First-principles data

Q: What does optB86b-vdW give for the (110) surface of Sn3Se4 (space group C2/m) (11.5 Å film) (remark: doubtful: it includes the strain energy of another functional's geometry)?
A: The surface energy per unit area is 0.4 J/m^2.

Q: What does PBEsol give for tetragonal WPt₃Cu₂ (101) (space group #123) (d_slab = 10.7 Å)?
A: The surface energy per unit area is 2.4 J/m^2.

Task: estimate the PBEsol result for rhombohedral SrMgSe₂ (101̄0) (space group #166) (d_slab = 9.5 Å) (remark: doubtful: the cells may differ in a second way, such as a distortion that only some of them made, so their differences needn't come from the stated change).
Answer: surface energy per unit area 0.8 J/m^2

Q: What does vdW-DF-cx give for cubic VRu₃ (111) (space group #221) (d_slab = 13.0 Å) (remark: doubtful: it includes the strain energy of another functional's geometry)?
A: The surface energy per unit area is 2.7 J/m^2.

Task: estimate the MACE-MPA-0 (machine-learned potential) result for rhombohedral FeCo₄Ni₃ (112̄0) (space group #160) (d_slab = 3.7 Å).
Answer: surface energy per unit area 2.4 J/m^2

Q: What does PBEsol give for the (110) surface of NbCuAl (space group I4mm) (12.2 Å film)?
A: The surface energy per unit area is 2.0 J/m^2.

Q: What does PET-OMat-S (machine-learned potential) give for the (110) surface of SrLa4Se5 (space group I4/mmm) (9.1 Å film)?
A: The surface energy per unit area is 0.4 J/m^2.

Task: estimate the PET-MAD-S 1.6 (machine-learned potential) result for the (001) surface of orthorhombic CsI₂Br (cesium bromodiiodide) (space group #62) (d_slab = 14.5 Å).
Answer: surface energy per unit area 0.1 J/m^2

Q: What does MACE-MPA-0 (machine-learned potential) give for the (100) surface of KNi2Sb2P2 (space group Immm) (6.3 Å film)?
A: The surface energy per unit area is 0.5 J/m^2.

Task: estimate the vdW-DF-cx result for hexagonal ordered Ta₀.₅Nb₀.₅N (112̄0) (space group #187) (d_slab = 8.8 Å) (remark: doubtful: it includes the strain energy of another functional's geometry).
Answer: surface energy per unit area 3.6 J/m^2

Q: What does r²SCAN give for the (11-20) surface of Sc4C2F (space group R-3m) (6.6 Å film)?
A: The surface energy per unit area is 1.8 J/m^2.

Task: estimate the HSE06 result for triclinic BaIrO₅ (001) (space group #2) (d_slab = 13.2 Å) (remark: doubtful: it includes the strain energy of another functional's geometry).
Answer: surface energy per unit area 0.3 J/m^2

Q: What does HSE06 give for the (110) surface of Sr3Ca4Zn (space group P4/mmm) (11.0 Å film) (remark: doubtful: it includes the strain energy of another functional's geometry)?
A: The surface energy per unit area is 0.4 J/m^2.

Task: estimate the r²SCAN result for tetragonal CrRu₅Si₄ (101) (space group #123) (d_slab = 8.5 Å) (remark: not the ground state; doubtful).
Answer: surface energy per unit area 2.8 J/m^2

Q: What does r²SCAN give for monoclinic SrCuBiSe₃ (010) (space group #11) (d_slab = 4.1 Å)?
A: The surface energy per unit area is 0.4 J/m^2.

Q: What does vdW-DF-cx give for tetragonal Y₄Au₃Zn (110) (space group #123) (d_slab = 10.1 Å) (remark: doubtful: it includes the strain energy of another functional's geometry)?
A: The surface energy per unit area is 1.4 J/m^2.

Task: estimate the r²SCAN+rVV10 result for D023 MgAg₃ (100) (space group #139) (d_slab = 10.2 Å) (remark: doubtful: it includes the strain energy of another functional's geometry).
Answer: surface energy per unit area 1.3 J/m^2

Task: estimate the r²SCAN result for rhombohedral PdPt₂Sb₂ (101̄1) (space group #166) (d_slab = 10.3 Å).
Answer: surface energy per unit area 1.0 J/m^2

Task: estimate the WC result for tetragonal Mg₃IrAu₂ (110) (space group #123) (d_slab = 11.0 Å) (remark: doubtful: it includes the strain energy of another functional's geometry).
Answer: surface energy per unit area 1.3 J/m^2

Task: estimate the r²SCAN+SOC result for monoclinic Sr₃RuC₄ (010) (space group #12) (d_slab = 7.5 Å) (remark: doubtful: it includes the strain energy of another functional's geometry).
Answer: surface energy per unit area 1.1 J/m^2

Q: What does SevenNet-0 (machine-learned potential) give for trigonal InAl₂P₂Sb (112̄0) (space group #156) (d_slab = 4.1 Å)?
A: The surface energy per unit area is 0.4 J/m^2.

Task: estimate the r²SCAN+SOC result for tetragonal Hf₂Ti₄In₂C (101) (space group #139) (d_slab = 9.8 Å) (remark: doubtful: it includes the strain energy of another functional's geometry).
Answer: surface energy per unit area 1.7 J/m^2

Task: estimate the r²SCAN result for tetragonal Ta₂Pd₃ (110) (space group #139) (d_slab = 4.0 Å).
Answer: surface energy per unit area 2.2 J/m^2

Task: estimate the PBEsol result for the (0001) surface of CdPbO3 (space group R-3) (10.0 Å film).
Answer: surface energy per unit area 0.6 J/m^2